Computed values

Al1 N1, Al vacancy complexed with Y at the Al position (V$_\text{Al}$–Y$_\text{Al}$), charge 0, spin 3/2, about Cs symmetry, nucleus: Al with 4 N at 1.87 to 1.88 Å, 1.88 Å from the atom with the most spin, mean of 2 alike by PBEsol on HSE06 geometries (remark: the isotropic part lacks core polarization) => a$_{iso}$(²⁷Al) -7.92 MHz, ²⁷Al dipolar hyperfine coupling b (A$_∥$ = a$_{iso}$ + 2b) 0.35 MHz
theta-Al$_2$O$_3$, Mg at the Al position (Mg$_\text{Al}$), charge 0, spin 1/2, on the Al site with 6 O at a mean 1.93 Å, about C1 symmetry, nucleus: Al with 4 O at 1.73 to 1.83 Å, 1.83 Å from the atom with the most spin by r2SCAN on HSE06 geometries (remark: HSE06, which gave the structure, may spread the hole too far; the isotropic part lacks core polarization) => a$_{iso}$(²⁷Al) -18.8 MHz, ²⁷Al dipolar hyperfine coupling b (A$_∥$ = a$_{iso}$ + 2b) 0.73 MHz